Simulation summary

HSE06 gives ZrHfCN (space group P4mm) a density of electronic states g(E) within roughly 0.4 eV on either side of the Fermi level of 0.198 states/eV per atom.
r2SCAN gives a (100) slab of NiRu3Y4 (space group I4/mmm) (t_film = 11.9 Å) a density of electronic states g(E) within roughly 0.2 eV on either side of the Fermi level of 0.696 states/eV per atom.
PBEsol gives a neutral La-site vacancy (14-fold site) in AgLa3N (space group Cmcm) (pure-element reservoirs, 30-atom supercell) a formation energy E_f of 2.20 eV.
r2SCAN gives a neutral N-site vacancy (2-fold site) in BaN3Cl (space group P21/m) (30-atom supercell) a total spin moment m_s of the cell of 1 Bohr magnetons.
BEEF-vdW gives a (110) slab of SrAsH (space group P21/m) (t_film = 12.6 Å) (remark: doubtful: it includes the strain energy of another functional's geometry) a γ_surf of 0.36 J/m2.
TM gives In substituting for Sb (3-fold site) in kagome V3KSb5 (1-in-15 replacement) a density of electronic states g(E) within roughly 0.4 eV on either side of the Fermi level of 0.591 states/eV per atom.
MVS gives a sheet of Re2SSeTe2 an ionization potential of 5.55 eV.
PBEsol predicts that N substituting for O (4-fold site) in CaTiO3 (space group Imma) (1 in 24) has a total spin moment m_s of the cell of 1 Bohr magnetons and a maximum local spin moment of 0.551 Bohr magnetons.
r2SCAN+D4 predicts that a neutral Sb antisite on the In site in In2BaSb (space group P4mm) (32-atom supercell) has a density of electronic states g(E) within roughly 0.4 eV on either side of the Fermi level of 0.303 states/eV per atom.
SevenNet-0 (machine-learned potential) predicts that a neutral As vacancy in Sr4As2Te (space group I41/amd) (28-atom cell, from the pure elements) has a formation energy E_f of 1.99 eV.
SevenNet-l3i5 (machine-learned potential) predicts that Ti2W2CrMoCo10 (space group Imm2) has a polycrystalline shear wave velocity of 2.158 km s⁻¹ and a θ_D from the mean sound velocity of 317.3 K.
optPBE-vdW gives PtRhYSi2 (space group I-4m2) a density of electronic states g(E) within roughly 0.4 eV on either side of the Fermi level of 0.530 states/eV per atom.
PBEsol gives AuTa4C2P (space group P-6m2) a density of electronic states g(E) within roughly 0.4 eV on either side of the Fermi level of 0.366 states/eV per atom.
HSEsol gives Al3ZnNi4 (space group P4/mmm) a density of electronic states g(E) within roughly 0.4 eV on either side of the Fermi level of 0.319 states/eV per atom.
rVV10 gives a sheet of TaMo3S4Se4 (space group Pm) (1 layer) a cleavage energy of 0.47 J/m2.
PET-MAD-S 1.6 (machine-learned potential) predicts that Pt7ZnSc4 (space group P1) (closely spaced impurity pair) has a binding energy E_b of the defect pair (negative for attraction) of 0.020 eV.
WC predicts that LuYLi2F8 (space group I-4) has a CBM effective mass of 0.58 m_0.
HISS predicts that a neutral Pt antisite on the In site in InPt3 (space group P63/mmc) (24-atom supercell) has a density of electronic states g(E) within roughly 0.4 eV on either side of the Fermi level of 0.708 states/eV per atom.
r2SCAN gives Al substituting for Zn in ZnSb2 (space group P43212) (1-in-8 replacement) an energy of substitution of 0.56 eV.
optB88-vdW gives Ti substituting for Hf (next to 4 C and 2 N) in NbHf2CN2 (space group I4mm) (1-in-10 replacement) a density of electronic states g(E) within roughly 0.4 eV on either side of the Fermi level of 0.319 states/eV per atom.
mBEEF gives Al3AuY4 (space group P4/mmm) a density of electronic states g(E) within roughly 0.4 eV on either side of the Fermi level of 0.488 states/eV per atom.
LDA gives Pb substituting for Sn (next to 4 S and 2 Se) in a sheet of HfSn2S3Se3 (10% Pb) an electron affinity of 5.96 eV.
HSE06 gives Sr4TeSeH4 (space group P2/m) a mixing energy relative to Sr2TeH2 and Sr2SeH2 in the I4/mmm structure of 10.67 meV per atom.
HSE06 gives Sb substituting for Mg in CuLaMgP2 (space group P3m1) (1-in-6 replacement) (remark: doubtful) a total spin moment m_s of the cell of 0.500 Bohr magnetons and a maximum local spin moment of 0.031 Bohr magnetons.